{"formula": "Ba2P2TeS5", "sg": "P-1", "xc": "r2SCAN+rVV10", "first-step mass loss due to S release [%]": 2.6}
{"formula": "barium hafnium telluride (BaHfTe3)", "sg": "P63/mmc", "xc": "r²SCAN", "density [g cm⁻³]": 6.61, "E_coh per atom [eV atom⁻¹]": 4.41, "DOS at the Fermi level [per eV per atom]": 0.177}
{"formula": "KSi2O4Cl", "sg": "R-3m", "xc": "r2SCAN+rVV10", "formation energy [eV atom⁻¹]": -2.79}
{"formula": "palladium fluoride (PdF4)", "sg": "Pna21", "xc": "r²SCAN", "formation energy [eV atom⁻¹]": -1.36}
{"formula": "lithium copper rhodium chloride (LiCu2RhCl6)", "sg": "C2", "xc": "r2SCAN with spin-orbit coupling", "VB-edge spin splitting Δv from r2SCAN [meV]": 27, "Rashba parameter at the VBM (r2SCAN) [eV Å]": 0.12, "fraction of the valence-band-edge spin texture along a single axis (r2SCAN) [%]": 57, "overall uniaxial spin fraction at the valence band maximum in r²SCAN [%]": 55, "spin splitting at the bottom of the conduction band with the r2SCAN meta-GGA [meV]": 8}
{"formula": "NaBF4", "sg": "Pmn21", "xc": "HSE", "calculated lowest direct bandgap [eV]": 10.64}
{"formula": "lanthanum palladium silicide (La3Pd5Si)", "sg": "Imma", "xc": "r²SCAN", "formation energy [eV atom⁻¹]": -0.92}
{"formula": "V6P2N", "sg": "P-62m", "xc": "r²SCAN", "density [g cm⁻³]": 6.22, "decomposition energy ΔEd (compound minus competing phases) [meV atom⁻¹]": 166, "E_coh per atom [eV atom⁻¹]": 5.18, "DOS at the Fermi level [per eV per atom]": 0.39}
{"formula": "barium rhodium nitride (Ba2RhN2)", "sg": "I4/mmm", "xc": "r²SCAN", "formation energy [eV atom⁻¹]": -0.53}
{"formula": "potassium titanium sulfide (K2TiS3)", "sg": "C2/c", "xc": "r²SCAN", "density [g cm⁻³]": 2.31, "E_coh per atom [eV atom⁻¹]": 4.14}
{"formula": "potassium palladium carbide (K2PdC2)", "sg": "P-3m1", "xc": "GGA-PBEsol", "PBEsol percentage of the other modes' thermal expansion cancelled at 300 K by phonons that stiffen on expansion [%]": 1}
{"formula": "lithium titanium oxide (LiTi2O3)", "sg": "Immm", "xc": "r²SCAN", "formation energy [eV atom⁻¹]": -2.81}
{"formula": "potassium mercury oxide (K4HgO3)", "sg": "C2/m", "xc": "DD-r2SCANH with spin-orbit coupling", "excess of the smallest direct bandgap over the fundamental bandgap at the DD-r2SCANH level [eV]": 0.10}
{"formula": "rubidium platinum sulfide (RbPt2S3)", "sg": "P-3m1", "xc": "r²SCAN", "net magnetization [Bohr magnetons per atom]": 0.00}
{"formula": "GdPtSn intermetallic", "sg": "F-43m", "case": "compare: structure", "xc": "GGA-PBE", "V_atom (PBE) [Å³/atom]": 25.12, "GGA-PBE formation energy E_form [eV atom⁻¹]": -0.985, "highest PBE-calculated magnetic moment on any atom [μ_B]": 7.03}
{"formula": "samarium iridium phosphide (SmIr2P2)", "sg": "P4/nmm", "xc": "r²SCAN", "remark": "4f moments left out", "net magnetization [Bohr magnetons per atom]": 0.00}
{"formula": "OsSbSe", "sg": "P213", "xc": "GGA-PBE", "density [g cm⁻³]": 10.55, "decomposition energy ΔEd (compound minus competing phases) [meV atom⁻¹]": 247, "E_coh per atom [eV atom⁻¹]": 4.49, "DOS at the Fermi level [per eV per atom]": 1.17, "measured": "OsSbSe (arsenopyrite type, P21/c): density 10.89 g/cm³ (298 K, X-ray density)"}
{"formula": "FeCoPt intermetallic", "sg": "Imm2", "xc": "r²SCAN", "highest magnetic moment on any atom [μ_B]": 3.18, "saturation magnetisation μ_0M_s [T]": 1.62, "magnitude of the spin polarization at the Fermi level [%]": 43, "E(lowest non-FM order) − E(FM) [meV per magnetic atom]": 35}
{"formula": "Sr2NbMoO6", "sg": "I4/m", "xc": "r²SCAN", "saturation magnetisation μ_0M_s [T]": 0.00}
{"formula": "BaAlSiN3", "sg": "Cc", "xc": "r²SCAN", "volume per atom [Å³/atom]": 12.7}
{"formula": "rubidium bismuth fluoride (RbBiF6)", "sg": "P312", "xc": "HSE", "calculated lowest direct bandgap [eV]": 5.90, "density [g cm⁻³]": 3.58, "decomposition energy ΔEd (compound minus competing phases) [meV atom⁻¹]": 7}
{"formula": "LuIrIn5 intermetallic", "sg": "P4/mmm", "xc": "r²SCAN", "density [g cm⁻³]": 9.94, "decomposition energy ΔEd (compound minus competing phases) [meV atom⁻¹]": -12, "E_coh per atom [eV atom⁻¹]": 3.76, "DOS at the Fermi level [per eV per atom]": 0.33}
{"formula": "YZr2CuGa2 intermetallic", "sg": "Cmcm", "xc": "r²SCAN", "modulus of rigidity [GPa]": 47, "Young modulus [GPa]": 121}
{"formula": "Li3Mn2In3O8", "sg": "R3m", "xc": "r2SCAN+U", "formation energy [eV atom⁻¹]": -1.98}